rev-vdW-DF2//r²SCAN+rVV10 run on amorphous HfO2 with 6.7 OH per nm², reaction O-H* + Hf(NMe2)4 → O-Hf(NMe2)3* + HNMe2 (Hf(NMe2)4 = tetrakis(dimethylamido)hafnium) at a full inhibitor layer of phenylphosphonic acid (bound by PhPO3H2 + OH* → PC6H5O3* + H* + H2O; 3.3 per nm²), 1.19 nm² cell (remark: not checked against measurements; a surface atom is drawn up, over an unknown barrier; one patch of a glass that a learned potential made) finished: final-state energy with products adsorbed, relative to reactants at infinite separation = 1.11 eV, ΔE_rxn (separated reactants → separated products) = 0.52 eV
optB88-vdW//r²SCAN+rVV10 run on amorphous Si3N4 with 4.3 NH2 and 4.3 NH per nm², carrying the product of Ru(PhEt)(Et-chd) → Ru(PhEt)* + Et-chd, reaction Ru(PhEt)* + H2 → Ru(H2)* + PhEt (with the co-reactant's H-H bond parted), A = 1.16 nm² per cell (remark: not checked against measurements; its edge-sharing tetrahedra may be unusually reactive; one patch of a glass that a learned potential made; the precursor's own reaction is doubtful; the reference surface relaxed to a lower form; the slab has a lower form; the surface rearranged as it relaxed) finished: ΔE_rxn (separated reactants → separated products) = 0.38 eV
r²SCAN+rVV10 run on methylated amorphous SiO2 (a model of SiOCH), with 2.8 Si-CH3 and 1.4 OH per nm², carrying the product of O-H* + Mo(NMe2)4 → O-Mo(NMe2)3* + HNMe2, reaction Mo(NMe2)3* + H2 → MoH(NMe2)2* + HNMe2, A = 1.45 nm² per cell (remark: not checked against measurements; a structure isn't fully relaxed; one patch of a glass that a learned potential made; the reference surface isn't in its lowest form; the reference surface relaxed to a lower form; the slab may have a lower form) finished: final-state energy with products adsorbed, relative to reactants at infinite separation = -0.14 eV, ΔE_rxn (separated reactants → separated products) = 0.74 eV, by-product desorption energy = 0.88 eV
optB88-vdW//r²SCAN+rVV10 run on Cu2O(100) with 5.6 bridging OH per nm² (a model of copper's native oxide), carrying the product of Ru(C6H6)(chd) → C12H13Ru* + H* (by C-H scission, and then H2O leaves to the gas, taking the surface's OH with it), reaction Ru(chd)(C6H5)* + H2 → RuH(C6H5)(chd·H)*, A = 1.43 nm² per cell (remark: not checked against measurements; the precursor's own reaction is doubtful) finished: reaction energy to the adsorbed products relative to the separated reactants (annealed surface) = -0.30 eV